Simulation summary

Compound, Space group, Case, Theory, Remark, Calculated band-gap energy [eV]
CaRhP, P213, "(001) surface, 6.1 Å thick", r2SCAN meta-GGA, -, 0.0
Ba2Ge2AsP3, C2, -, HSE06 hybrid DFT, -, 1.0
Ti2Sn2SSe7, Cm, "sheet, 2 layers", r2SCAN-L, -, 0.0
ScSeS, P21, "(100) surface, 7.4 Å thick", HSE06 hybrid DFT, "doubtful: the cells may differ in a second way, such as a distortion that only some of them made, so their differences needn't come from the stated change", 2.1